According to PET-OMat-S (machine-learned potential), Cr7Ir (I4/mmm) has a volume of 12.0 Å³/atom.